- single Fe adatom at a densely packed step edge of Ir(100): transition-state theory on r²SCAN+rVV10 (remark: this method missed its lab check on barriers) jump rate per path over the step edge to the lower terrace at 25 °C 4.2e-11 s⁻¹, jump rate per path over the step edge to the lower terrace at 100 °C 1.8e-06 s⁻¹, jump rate per path over the step edge to the lower terrace at 250 °C 0.33 s⁻¹, jump rate per path over the step edge to the lower terrace at 400 °C 280 s⁻¹
- single Zn atom adsorbed at the B step edge (triangular microfacet) of Hf(0001): transition-state theory on r²SCAN+rVV10 with PBEsol's prefactor (remark: this method missed its lab check on barriers; the slab's magnetism may be an artefact) jump rate per path over the step edge to the lower terrace at 25 °C 1.7 s⁻¹, jump rate per path over the step edge to the lower terrace at 100 °C 490 s⁻¹, jump rate per path over the step edge to the lower terrace at 250 °C 310000 s⁻¹, jump rate per path over the step edge to the lower terrace at 400 °C 1.1e+07 s⁻¹
- single Au atom adsorbed at the B step edge (triangular microfacet) of Al(111): transition-state theory on RPBE with r²SCAN+rVV10's prefactor (remark: the same calculation in r2SCAN+rVV10 missed its lab check on barriers; only a scale, as the barrier is under 3 kT) jump rate per path over the step edge to the lower terrace at 400 °C 1.3e+11 s⁻¹
- single adatom of Ir at a step of type A (square microfacet) on Pd(111): transition-state theory on r²SCAN+rVV10 with PBEsol's prefactor (remark: this method missed its lab check on barriers; the adatom is metastable, as it's lower once it enters or rearranges the surface; functionals disagree on its spin; the slab's magnetism may be an artefact) jump rate per path over the step edge to the lower terrace at 25 °C 1.1 s⁻¹, jump rate per path over the step edge to the lower terrace at 100 °C 320 s⁻¹, jump rate per path over the step edge to the lower terrace at 250 °C 210000 s⁻¹, jump rate per path over the step edge to the lower terrace at 400 °C 7.5e+06 s⁻¹
- single adatom of Mn at a step of type A (square microfacet) on Cu(111): transition-state theory on PBEsol with r²SCAN+rVV10's prefactor (remark: the same calculation in r2SCAN+rVV10 missed its lab check on barriers) jump rate per path over the step edge to the lower terrace at 25 °C 110 s⁻¹, jump rate per path over the step edge to the lower terrace at 100 °C 12000 s⁻¹, jump rate per path over the step edge to the lower terrace at 250 °C 2.8e+06 s⁻¹, jump rate per path over the step edge to the lower terrace at 400 °C 5.5e+07 s⁻¹